DFT results

[r2SCAN meta-GGA] GaPdSc [#62]: compression modulus = 115 GPa
[Boltzmann equation in r2SCAN, with O's mass set to 45.2] antifluorite dipotassium oxide, temperature: 300, mass of: O, mass: 45.2: relative coherence contribution to the lattice thermal conductivity at 300 K (BTE, r2SCAN, one element's mass changed) = 10.88 %, relative weight of four-phonon processes in the scattering of heat-conducting phonons at 300 K after changing the mass of one atomic species (r2SCAN Boltzmann transport) = 17.0 %, mean free path Λ_50 at which the normalized cumulative κ_lat reaches 0.5 (r²SCAN BTE, one element's mass modified, T = 300 K) = 5.4 nm, κ_L along a at 300 K (BTE, r2SCAN, one element's mass modified) = 2.65 W/(m·K), κ_L along b at 300 K (r2SCAN, phonon BTE, modified mass for one element) = 2.65 W/(m·K), lattice thermal conductivity along the c axis at 300 K (BTE, r2SCAN, one element's mass modified) = 2.65 W/(m·K)
[r2SCAN meta-GGA] Ca4Ga3Si [Pmm2]: electrical resistivity of a square nanowire 8 nm wide at 300 K (r2SCAN, with any SOC correction) = 45.8 μΩ cm, electron Drude lifetime τ_D at T = 300 K from r2SCAN, with spin–orbit correction if any = 11.5 fs, electrical resistivity due to phonon scattering at 77 K in the Ziman approximation, using r2SCAN with any correction for spin-orbit interaction = 8.03 μΩ cm, r2SCAN plasma energy including any spin-orbit correction = 2.99 eV, (1/ρ)(dρ/dT) of the phonon-limited resistivity at 300 K in r2SCAN with any SOC correction = 0.357 % per K, maximum-to-minimum directional resistivity ratio = 4.72
[r2SCAN+U] CuO3Ta(11-1) surface [#12]: surface energy per unit area = 0.79 J/m2
[HSE06 hybrid DFT] Bi3AsTe3S3 [Cm]: calculated minimum direct band gap = 0.62 eV
[r2SCAN meta-GGA] LuCu4In [P63mc], (11-23) surface: surface energy per unit area = 1.63 J/m2
[r2SCAN meta-GGA] ordered Cd0.25Zn0.75S [#121], temperature: 300: κ_L along c at 300 K (r2SCAN-BTE) = 13.25 W/(m·K), lattice thermal conductivity enhancement on isotopic purification at 300 K (r2SCAN) = 5.1 %
[r2SCAN meta-GGA] BaBiPd2(101) surface [#62]: surface energy per unit area = 0.54 J/m2
[r2SCAN meta-GGA] B6BaKO12Y [#146]: mass density = 3.31 g/cm^3, energy relative to the most stable decomposition products = 17 meV per atom, crystal binding energy relative to isolated atoms = 6.60 eV per atom
[r2SCAN+rVV10] TaFeSi [Pnma]: net magnetic moment μ = 0.00 μB/atom
[Boltzmann equation in r2SCAN, with Ca's mass set to 24.3] CaCd2O3 [#63], temperature: 300, mass of: Ca, mass: 24.3: relative coherence contribution to the lattice thermal conductivity at 300 K (BTE, r2SCAN, one element's mass changed) = 2.28 %, relative weight of four-phonon processes in the scattering of heat-conducting phonons at 300 K after changing the mass of one atomic species (r2SCAN Boltzmann transport) = 10.8 %, mean free path Λ_50 at which the normalized cumulative κ_lat reaches 0.5 (r²SCAN BTE, one element's mass modified, T = 300 K) = 110.5 nm, κ_L along a at 300 K (BTE, r2SCAN, one element's mass modified) = 8.22 W/(m·K), κ_L along b at 300 K (r2SCAN, phonon BTE, modified mass for one element) = 8.06 W/(m·K), lattice thermal conductivity along the c axis at 300 K (BTE, r2SCAN, one element's mass modified) = 18.88 W/(m·K)
[r2SCAN meta-GGA] tetracalcium trialuminate [#217]: ε_s = 6.4
[r2SCAN meta-GGA] corundum-type indium(III) oxide: r2SCAN Boltzmann-transport lattice thermal conductivity κ_l along the best-conducting direction at 300 K = 16.05 W/(m·K)
[r2SCAN, for the best-conducting or the mean polarisation] 1T-PtSe2 [P-3m1] (remark: above a zero of ε1 at 0.31 eV that is too damped to count): lowest plasmon resonance energy (max-conductivity or avg. polarization) = 21.77 eV
[r2SCAN meta-GGA] NbO3Pb(130) surface [#74]: ionization potential (IP) = 4.16 eV
[G0W0@r2SCAN] PPt5Zn [#123]: τ_e at 2 eV (G₀W₀) = 11.6 fs, mean free path for inelastic scattering of 2 eV electrons at the G0W0 level = 8.4 nm, mean free path for inelastic scattering of 5 eV electrons at the G0W0 level = 2.45 nm, G0W0 hole lifetime at 2 eV = 5.3 fs, G0W0 hole inelastic mean free path at 2 eV = 1.5 nm
[BSE on r2SCAN] α-dipotassium carbonate: C K-edge linear dichroism = 25.90 Mb, energy of the first C K-edge peak below the conduction band minimum (BSE) = 5.2 eV
[r2SCAN+rVV10] PbTe4Y2(001) surface [#10] (remark: may be polar): surface energy per unit area = 0.69 J/m2
[r2SCAN meta-GGA] Ru7B3 [P63mc]: net magnetic moment μ = 0.00 μB/atom
[r2SCAN meta-GGA] laihunite (Fe3O8Si2): modulus of rigidity = 67 GPa, Young's modulus E = 172 GPa
[r2SCAN meta-GGA] ordered Mg0.5Cd0.5SnAs2 [#82]: net magnetic moment μ = 0.00 μB/atom
[r2SCAN meta-GGA] C4Hf4Zr(103) surface [#2]: surface energy per unit area = 1.95 J/m2
[r2SCAN meta-GGA] Ga2Sc [#65]: mass density = 5.78 g/cm^3, energy relative to the most stable decomposition products = 50 meV per atom, crystal binding energy relative to isolated atoms = 3.81 eV per atom, density of states at the Fermi energy = 0.40 per eV per atom
[Boltzmann transport with scattering in proportion to the density of states (r2SCAN's bands fitted to HSE06's, with spin-orbit coupling)] AgMgGaTe3 [Cm], temperature: 600, bands: hse06, doping: 19: thermoelectric power for 10¹⁹ electrons/cm³ at 600 K in the DOS scattering model = -164 μV/K, Seebeck coefficient α at n_h = 10¹⁹ cm⁻³ and T = 600 K with relaxation time τ ∝ 1/DOS = 307 μV/K